PBE+D3(BJ) run on NiIrCl6 [C2] finished: atomic volume = 21.6 Å³ per atom